Within DFT-LDA, an atomically thin sheet of Sb2Se2Te (bilayer, parallel stacking, Se over Te) (remark: doubtful) is found to have an ionization energy of 4.6 eV.